Computed values

1. silica (SiO₂) [P-1]: r2SCAN m_e* along a 0.60 mₑ, m_e* at 4° from [01−1] 0.69 mₑ, m_e* at 8° from [011] 0.74 mₑ; vs measured: SiO2 (amorphous): electron mass 0.5 m_e (film, tunnelling effective mass, thermally grown thin oxide, Fowler-Nordheim tunnelling)
2. Ag5Br6 [C2/m]: r²SCAN+rVV10 reflectance trough wavelength 710 nm, minimum reflectance of the dip 5 %
3. cobalt gallium tungsten oxide (CoGaWO₆) [P4₂nm]: r²SCAN+U effective mass of holes in the a–b plane 3.0 mₑ, hole effective mass along [001] 4.8 mₑ
4. NiInZrSe3 [P21/m]: r2SCAN formation energy -0.93 eV atom⁻¹
5. KSr(NH₂)₃ [P2₁/c]: r2SCAN average Bader charge of K 0.83 e, average Bader charge of Sr 1.59 e, average Bader charge of N -1.39 e, average Bader charge of H 0.29 e
6. Cs2Pd2ThTe4 [C2/m]: r²SCAN+rVV10 color coordinate L* 62, CIELAB a* -3, CIE 1976 b* coordinate -3, metric chroma C*_ab 4
7. nickel zinc silicide (Ni₂ZnSi) [P4/mmm]: r2SCAN ω_p 6.41 eV, root-mean-square Fermi velocity 7.14 ×10⁵ m/s, interconnect figure of merit ρλ 8.87 ×10⁻¹⁶ Ω m², lowest plasma frequency ω_p 5.82 eV, Drude plasma energy (maximum over directions) 6.68 eV, resistivity scaling figure of merit ρλ for the best axis 7.88 ×10⁻¹⁶ Ω m²
8. Ca-Au-In-Ga compound CaAuInGa [Cmc2₁]: r2SCAN color coordinate L* 80, CIELAB a* 0.00, CIE 1976 b* coordinate -2, metric chroma C*_ab 2
9. lanthanum scandium phosphide (LaScP₂) [R-3m]: r2SCAN elastic modulus c11 151 GPa, elastic modulus c12 47.4 GPa, elastic modulus c13 57.5 GPa, elastic modulus c33 147 GPa, elastic modulus c44 64.6 GPa, elastic modulus c14 15.4 GPa
10. magnesium manganese sulfide (MgMn₂S₄) [Imma]: r2SCAN m_h* (∥ a) 0.69 mₑ, hole effective mass along b 0.71 mₑ, hole effective mass along [001] 34 mₑ
11. Ba-Pd-Ag compound Ba₅Pd₂Ag [I4/mcm]: r2SCAN C_abs/V of a small sphere in water (400–700 nm) 32 μm²/μm³, C_abs/V of a small sphere in water (700–1350 nm) 7.7 μm²/μm³
12. Ti-Cr-Pd compound Ti₃CrPd₁₂ [P4/mmm]: r2SCAN Ti 3d partial density of states at the Fermi level per eV per Ti atom 0.54, Cr 3d partial density of states at the Fermi level per eV per Cr atom 1.42, Pd 4d partial density of states at the Fermi level per eV per Pd atom 0.22